{"compound": "FeCo6In3", "space_group": "P21/m", "system": "(102) face", "method": "r2SCAN", "surface energy [J/m2]": 1.32}
{"compound": "K6CdO4", "space_group": "P63mc", "system": "(11-20) surface", "method": "r2SCAN+rVV10", "surface energy [J/m2]": 0.44}
{"compound": "Zr2Ti2C3", "space_group": "C2/m", "system": "(31-1) face", "method": "r2SCAN", "surface energy [J/m2]": 1.89}
{"compound": "Co8Ir", "space_group": "I4/mmm", "system": "(211) face", "method": "r2SCAN", "surface energy [J/m2]": 2.61}
{"compound": "Sc3AlO", "space_group": "Pm-3m", "system": "(211) surface", "method": "r2SCAN+rVV10", "surface energy [J/m2]": 1.73}
{"compound": "In2AsSe", "space_group": "P4/mmm", "system": "(101) face", "method": "r2SCAN+rVV10", "surface energy [J/m2]": 0.60}
{"compound": "Ca7ZnF16", "space_group": "Fm-3m", "system": "(111) surface", "method": "r2SCAN", "surface energy [J/m2]": 0.46}
{"compound": "YGaS3", "space_group": "Cmcm", "system": "(010) face", "method": "r2SCAN+rVV10", "surface energy [J/m2]": 0.49}
{"compound": "Hf2MoC3", "space_group": "P-3m1", "system": "(10-12) face", "method": "r2SCAN", "surface energy [J/m2]": 1.58}
{"compound": "AuZn5", "space_group": "P-62m", "system": "(10-11) face", "method": "r2SCAN", "surface energy [J/m2]": 1.04}
{"compound": "Th2Al", "space_group": "I4/mcm", "system": "(211) surface", "method": "r2SCAN", "surface energy [J/m2]": 1.24}
{"compound": "La3Ga4", "space_group": "R-3", "system": "(41-50) face", "method": "r2SCAN", "surface energy [J/m2]": 0.90}
{"compound": "CaYMg6", "space_group": "Amm2", "system": "(100) face", "method": "r2SCAN", "surface energy [J/m2]": 0.74}
{"compound": "Nd3Ni2Sn7", "space_group": "Cmmm", "system": "(131) face, no spin", "method": "r2SCAN", "surface energy [J/m2]": 0.83}
{"compound": "Hf2Mn3Ir", "space_group": "P63/mmc", "system": "(10-11) surface", "method": "r2SCAN", "surface energy [J/m2]": 2.33}
{"compound": "CaLaGe3", "space_group": "Cmcm", "system": "(150) surface", "method": "r2SCAN", "surface energy [J/m2]": 0.67}